RbNaPb2I6 in P4/mmm; r2SCAN+rVV10 (remark: doubtful: it includes the strain energy of another functional's geometry); ΔEf: -1.1 eV per atom